Simulation summary

Calculations on hexagonal Ge2Sb2Te5 (space group P-3m1) (-2% uniaxial strain along [11-20]) with rev-vdW-DF2 (remark: doubtful: the gap is so narrow that the bands may be crossed or inverted) yield a calculated Eg^dir of 0.173 eV. When unstrained Ge2Sb2Te5 (hexagonal, P-3m1) is measured, the optical gap is 0.5 eV.
With PET-OMat-S (machine-learned potential), we obtain for SnSi7 (space group Cm, No. 8) an enthalpy of formation of 0.09 eV atom⁻¹.
Calculations on HfTi3O8 (space group Cm, No. 8) (biaxially strained by -2.25% in the (001) plane, cell otherwise fixed) with DFT-PBE yield an effective mass of electrons of 0.68 m_0.
With DFT-PBEsol, we obtain for Mg2Zn3S4Se (space group R3m, No. 160) (+1.5% (0001) biaxial strain) a lattice constant a of 3.970 Å, a unit-cell parameter c of 47.39 Å, a theoretical density of 3.481 g/cm³, an average nearest-neighbor distance of 2.364 Å, a shortest bond length from Mg to its first coordination sphere of 2.422 Å and a longest Mg–neighbour distance in the first coordination sphere of 2.581 Å.
Calculations on LaSbO4 (space group Cmc2_1, No. 36) with SevenNet-0 (machine-learned potential) yield a frequency of the lowest Γ-point optical mode (negative values denote imaginary frequencies) of 88.87 cm-1.
With DFT-PBEsol, we obtain for CsTlI2 (space group P-3m1) an elastic stiffness c13 of 10.84 GPa, an elastic stiffness c33 of 20.97 GPa, an elastic stiffness c44 of 10.09 GPa, a ν (Hill average) of 0.335, a longitudinal acoustic velocity (polycrystalline average) of 1.972 km s⁻¹ and a transverse wave speed cT in a polycrystalline solid of 0.983 km s⁻¹.
With PET-OMat-S+D3(BJ) (machine-learned potential), we obtain for W4S3Se5 (space group Cm) (+3% uniaxial strain along [010]) an energy difference ΔE with respect to the unstrained lattice of 9.642 meV per atom and a uniaxial tensile stress (negative in compression) of 5.256 GPa.
With DFT-PBE, we obtain for Y3Mn6Al2 (space group I-42m, No. 121) a lattice constant a of 9.221 Å and a unit-cell parameter c of 9.276 Å.
With GLLB-SC, we obtain for TaN (space group I4_1md, No. 109) (+1% (001) biaxial strain) a calculated Eg^dir of 1.256 eV.
Calculations on CoRh (space group P4/mmm, No. 123) (at p = 12 GPa) with RPBE yield a volume of 12.2 Å^3/atom.
With DFT-PBEsol, we obtain for CuAsF4 (space group Cmmm, No. 65) (at p = 8 GPa) a calculated energy band gap of 0.00 eV.
Calculations on HfNb3O8 (space group C222, No. 21) with PET-OMat-S (machine-learned potential) yield a volume of 13.0 Å^3/atom.
Calculations on NbVO4 (space group P2/m) with PBEsol+U (remark: not the ground state) yield a magnetization M of 0.00 μB per atom.
With PET-OMat-S+D3(BJ) (machine-learned potential), we obtain for Mg2HfGeO6 (space group R3, No. 146) (+0.75% (0001) biaxial strain) an energy difference ΔE with respect to the unstrained lattice of 1.561 meV per atom and a direction-averaged in-plane stress σip (positive for tension) of 3.072 GPa.
Calculations on a 2D sheet of Ge2SeTe (-2% in-plane uniaxial strain perpendicular to the shortest lattice vector) with DFT (LDA) yield a mh* (harmonic average over directions) of 0.158 m_0.
Calculations on HfMn6Ge6 (space group P6/mmm, No. 191) with DFT-PBEsol yield a N(E) within ~0.4 eV of EF of 0.590 states/eV per atom, a spin polarization P close to the Fermi level of 7.70 % and a largest on-site spin moment of 1.954 μ_B.
Calculations on HfVO4 (space group Cmmm, No. 65) (+1.5% (001) biaxial strain) with DFT-PBEsol yield a N(E) within ~0.2 eV of EF of 0.629 states/eV per atom, a spin polarization P close to the Fermi level of 100 %, a largest on-site spin moment of 1.022 μ_B and a direction-averaged in-plane stress σip (positive for tension) of 4.724 GPa.
With PBE0, we obtain for CdHgSTe (space group Pmm2, No. 25) a calculated energy band gap of 1.22 eV.
Calculations on LaIrGe3 (space group I4mm, No. 107) (biaxially strained by +2% in the (001) plane, cell otherwise fixed) with DFT-r2SCAN yield a N(E) within ~0.2 eV of EF of 0.306 states/eV per atom, an energy difference ΔE with respect to the unstrained lattice of 11.69 meV per atom and a direction-averaged in-plane stress σip (positive for tension) of 4.698 GPa.
With DFT-PBEsol, we obtain for rutile-type SiO2 (remark: doubtful) a ΔE (vs. Cc phase) of 60.59 meV per atom.
With DFT-PBEsol, we obtain for ScGaAl6N8 (space group Pm) a theoretical density of 3.661 g/cm³, an average nearest-neighbor distance of 1.904 Å, a lattice constant a of 5.498 Å, a lattice parameter b of 3.164 Å, a unit-cell parameter c of 10.13 Å and a cell angle beta (conventional cell) of 90.14 degrees.
Calculations on a sheet of GeSSe with DFT-r2SCAN (remark: doubtful) yield a VBM depth below vacuum of 6.34 eV.
Calculations on CrC (space group P-6m2, No. 187) (in the unit cell of WC) with LDA (VWN) yield a N(E) within ~0.2 eV of EF of 0.441 states/eV per atom, an average electron speed at the Fermi level of 2.850 10⁵ m/s and a largest on-site spin moment of 0.000 μ_B.
With DFT-PBEsol, we obtain for FeCoB2 (space group I-4m2, No. 119) a volume of 7.7 Å^3/atom.